Calculated properties

AlMo₃ [Pm3̄n] by DFT-r2SCAN => mean net Bader charge per Mo atom -0.39 e, mean net Bader charge per Al atom 1.18 e